DFT results

When Ca on Al's site next to N on O's site in α-Al2O3 (R-3c) (in its lowest form at each charge) is calculated with DFT-r2SCAN (remark: the supercell may bias an open shell's anisotropy; not checked against measurements), the slope of the formation energy with tensile biaxial strain in the (001) plane (charge -1, Fermi level at the valence band top) is -530 meV/%, the slope of the formation energy with tensile strain under uniaxial stress along [100] (charge -1, Fermi level at the valence band top, minimum over orientations) is -190 meV/% and the slope of the formation energy with tensile strain under uniaxial stress along [100] (charge -1, Fermi level at the valence band top, maximum over orientations) is -186 meV/%.
We ran DFT-HSE06 on an Ir-for-Sn substitution in rutile SnO$_2$ (P4$_2$/mnm) (charge-state-specific ground-state geometry) (remark: the supercell may bias an open shell's anisotropy; not checked against measurements) and found that its slope of the formation energy with tensile biaxial strain in the (001) plane (charge +1, Fermi level at the valence band top) is 110 meV/% and its slope of the formation energy with tensile strain under uniaxial stress along [100] (charge +1, Fermi level at the valence band top) is 23 meV/%.
We ran DD-r2SCAN on Hf on Ga's site next to Li on Ga's site in beta-Ga2O3 (C2/m) (in its lowest form at each charge) (remark: the supercell may bias an open shell's anisotropy; not checked against measurements) and found that its slope of the formation energy with tensile biaxial strain in the (001) plane (charge +1, Fermi level at the valence band top) is -188 meV/% and its slope of the formation energy with tensile strain under uniaxial stress along [100] (charge +1, Fermi level at the valence band top) is -60 meV/%.
When La on Zr's site next to W on Hf's site in HfZrO4 (Pc) (an ordered alloy, in its lowest form at each charge) is calculated with DFT-HSE06 (remark: the supercell may bias an open shell's anisotropy; not checked against measurements), the slope of the formation energy with tensile biaxial strain in the (001) plane (charge -1, Fermi level at the valence band top) is -191 meV/% and the slope of the formation energy with tensile strain under uniaxial stress along [100] (charge -1, Fermi level at the valence band top) is -28 meV/%.
When a Ti-for-Zr substitution complexed with interstitial F in monoclinic ZrO$_2$ (P2$_1$/c) (charge-state-specific ground-state geometry) is calculated with DFT-r2SCAN (remark: the supercell may bias an open shell's anisotropy; not checked against measurements), the slope of the formation energy with tensile biaxial strain in the (001) plane (charge -2, Fermi level at the valence band top) is 19 meV/% and the slope of the formation energy with tensile strain under uniaxial stress along [100] (charge -2, Fermi level at the valence band top) is -29 meV/%.
When a N-for-O substitution complexed with interstitial H in quartz-type GeO$_2$ (charge-state-specific ground-state geometry) is calculated with DFT-HSE06 (remark: the supercell may bias an open shell's anisotropy; not checked against measurements), the slope of the formation energy with tensile biaxial strain in the (001) plane (charge +1, Fermi level at the valence band top) is 10 meV/%, the slope of the formation energy with tensile strain under uniaxial stress along [100] (charge +1, Fermi level at the valence band top, minimum over orientations) is -12 meV/% and the slope of the formation energy with tensile strain under uniaxial stress along [100] (charge +1, Fermi level at the valence band top, maximum over orientations) is 14 meV/%.
We ran DD-r2SCAN on a C-for-Si substitution complexed with a vacant Si site in beta-Si$_3$N$_4$ (charge-state-specific ground-state geometry) (remark: the spin is unsure; the supercell may bias an open shell's anisotropy; not checked against measurements) and found that its slope of the formation energy with tensile biaxial strain in the (001) plane (charge 0) is -90 meV/%, its slope of the formation energy with tensile strain under uniaxial stress along [100] (charge 0, minimum over orientations) is -185 meV/% and its slope of the formation energy with tensile strain under uniaxial stress along [100] (charge 0, maximum over orientations) is 138 meV/%.
We ran DFT-HSE06 on a Ga-for-Mg substitution complexed with a Ti-for-Mg substitution in rock-salt MgO (charge-state-specific ground-state geometry) (remark: the supercell may bias an open shell's anisotropy; not checked against measurements) and found that its slope of the formation energy with tensile biaxial strain in the (001) plane (charge -1, Fermi level at the valence band top, minimum over orientations) is -244 meV/%, its slope of the formation energy with tensile biaxial strain in the (001) plane (charge -1, Fermi level at the valence band top, maximum over orientations) is -210 meV/%, its slope of the formation energy with tensile strain under uniaxial stress along [110] (charge -1, Fermi level at the valence band top, minimum over orientations) is -145 meV/% and its slope of the formation energy with tensile strain under uniaxial stress along [110] (charge -1, Fermi level at the valence band top, maximum over orientations) is -55 meV/%.